First-principles data

Crystal  Symmetry  Case  Theory  Remark  Result
amorphous multicomponent oxide with In, Ga and Zn cations in a mole ratio of 1:4:1  -  Ga atom (bonded to 4 O; to 5 O without the defect; 2.33 Å from the defect) at interstitial H (charge -1; as a hydroxyl; nearest metals Ga at 2.3 Å, Ga at 2.5 Å, Ga at 2.5 Å, Ga at 2.9 Å and In at 3.3 Å)  r²SCAN  such values missed their lab check; a learned potential made the glass; metals trap two of the electrons, and in HSE06 such forms are almost never as stable as charge +1; includes a lasting rearrangement of the glass  NQCC C_Q for Ga-71 -11.2 MHz; EFG asymmetry parameter η 0.56
H<sub>2</sub> adsorbed on the fluorinated wurtzite ZnO(10-10) surface with a surface F density of 11.9 nm⁻²  -  coverage 0.75 per nm², intact  r2SCAN+rVV10 in VASP  not checked against measurements; the surface is metastable, as it has a lower form  adsorption energy (negative if bound) -0.09 eV
gallium antimonide GaSb  F-43m  S substituting for Sb at the Ga core of a 30° Shockley partial, Burgers vector 1/6⟨112⟩, line along ⟨110⟩, glide plane (111), core structure: glide set, with its core atoms paired along the line, one defect per 17.3 Å of line  r²SCAN  this method missed its lab check in Si; includes the potential of a charged line, which depends on the cell  E<sub>b</sub> to the dislocation (q = +1, E<sub>b</sub> > 0 attractive) 0.47 eV
amorphous multicomponent oxide with In, Ga and Zn cations in a mole ratio of 1:2:1  -  O atom (bonded to 1 In, 1 Ga and 2 Zn; 3.84 Å from the defect) at an O vacancy (charge +2; the missing O was bonded to 1 In and 2 Zn; nearest metals Zn at 2.0 Å, In at 2.0 Å, Zn at 2.1 Å, Ga at 3.5 Å and In at 3.7 Å)  HSE06 on r2SCAN geometries  such values missed their lab check; a learned potential made the glass; includes a lasting rearrangement of the glass  C_Q (e²qQ/h) of ¹⁷O 1.11 MHz
HfZrO4  Pc  Fe on Hf's site, polar orthorhombic phase, Hf and Zr in alternate (001) planes, charge +1, spin 5/2, about C1 symmetry, nucleus: Zr with 7 O at 2.03 to 2.25 Å, 3.31 Å from the atom with the most spin  r2SCAN on HSE06 geometries  hardly checked against measurements for such a metal; a lower, rearranged state exists; the isotropic part is numerically unsure by about 3 MHz; the isotropic part lacks core polarization; in a test radical the isotropic part was over 25% off the all-electron value  isotropic hyperfine parameter a for zirconium-91 -2.10 MHz
bare Al(111)  -  surface Al atom (bonded to 9 Al, and to O of the adsorbate; level with the adsorbate-free surface's top heavy atom; one of 2 alike) beside reacted NO (split into N (on Al) and O (on Al)), coverage 0.91 per nm²  PBEsol ΔSCF on r2SCAN+rVV10 geometries  its lab check passed, but had no case like this; other products may be lower  Al 2p3/2 core-level binding energy relative to E<sub>F</sub> (calibrated against one experimental peak) 73.07 eV; Al 2p3/2 binding energy shift relative to the substrate peak 0.42 eV
Q³ α-cristobalite SiO<sub>2</sub>(101) surface (4.9 SiOH nm⁻²)  -  band of the rock of CH3 bonded to Si (the lower in wavenumber of 2 such; 3 modes per cell) at the reacting site after the step O-H* + SiMe3(NC4H8) → O-SiMe2(NC4H8)* + CH4, 1.6 nm² cell  r2SCAN+rVV10  such values missed their lab check in r2SCAN+rVV10; the product may have lower forms; less sure, as it couples to atoms that were held  lowest harmonic normal-mode frequency within the band 689 cm^-1; position of the band's highest-lying mode in the harmonic approximation 744 cm^-1; harmonic vibrational wavenumber for light polarised along the surface normal 721 cm^-1; IR frequency in the harmonic approximation, with the E-field along the surface 709 cm^-1
gaseous HfFCl2  -  name: dichlorofluorohafnium  binary-encounter-Bethe (BEB) theory on G0W0 levels//ωB97X-D3(BJ)  not checked against measurements  electron-impact ionization rate constant (Maxwellian EEDF, T<sub>e</sub> = 2 eV) 3.7e-16 m³/s; electron-impact ionization rate constant (Maxwellian EEDF, T<sub>e</sub> = 3 eV) 2.7e-15 m³/s; electron-impact ionization rate constant (Maxwellian EEDF, T<sub>e</sub> = 5 eV) 1.7e-14 m³/s; electron-impact ionization rate constant (Maxwellian EEDF, T<sub>e</sub> = 10 eV) 8.6e-14 m³/s
heavily Se-doped In<sub>2</sub>O<sub>3</sub> (Ia-3) with 1.04% substitution on the O sublattice (4.8×10²⁰ cm⁻³)  -  periodic array of neutral dopants, at the undoped r2SCAN lattice, no spin-orbit coupling  r²SCAN  the same calculation in HSE06 missed its lab check; other states lie between the host-like edges  calculated doping-induced band gap change between the host-like band edges 0.052 eV
amorphous SnO2  -  one Ne atom, at one cell's lowest site, centred 2.38 Å from the nearest atom of the undisturbed glass, closest contact Ne to O 2.49 Å  PBE0-D3(BJ) on r2SCAN+rVV10 geometries  not checked against measurements; a learned potential made the glass  incorporation energy relative to the isolated gas species (negative if bound) 0.33 eV
monoclinic HfO<sub>2</sub>  -  defect pair of titanium at the hafnium position and an interstitial hydrogen atom, net spin 0 μB at charge +1 and 1 μB at charge 0, in a metastable form at charge +1  HSE06  the host also self-traps holes; such energies were too low in their lab check  vertical emission energy for radiative hole capture at charge state 0 2.27 eV; optical ionization energy (vertical) for hole detrapping from charge +1 4.35 eV
bilayer of PtSSe (Se-Pt-S from the bottom) on PtSSe (S-Pt-Se from the bottom) in AbC AbC stacking  -  sites lettered from the bottom, anions in capitals  rev-vdW-DF2  not checked against measurements; sensitive to the choice of valence shells  vdW gap d<sub>vdW</sub> (atomic plane to atomic plane) 2.828 Å